Simulation summary

mBJ run on Zn2HgS3 in R3m finished: electron band mass = 0.25 m0
DFT-r2SCAN run on GaRbBr3 in C2/m finished: electron band mass = 0.71 m0
HSE12s run on Cu2TlAlS4 in I-42m finished: electron band mass = 0.21 m0
MVS run on Pb3SrS4 in Pm-3m finished: electron band mass = 0.16 m0
DFT-HSE06 run on BiScSr2O6 in R-3 finished: electron band mass = 0.61 m0
r²SCAN+rVV10 run on GaPSiS in P3m1 finished: electron band mass = 0.46 m0
rSCAN run on InKH2 in Cmcm finished: electron band mass = 0.13 m0
vdW-DF2 run on Cd2Tl3Cl7 in I4/mmm finished: electron band mass = 0.53 m0
mTASK run on BeHgMgS3 in Imm2 finished: electron band mass = 0.35 m0
DFT-r2SCAN run on Cu6SnWSe8 in F-43m finished: electron band mass = 0.10 m0
DFT-PBEsol run on Cd3HgZn2S6 in P3m1 finished: electron band mass = 0.10 m0
MS0 run on Bi2MgS6 in C2/m finished: electron band mass = 0.50 m0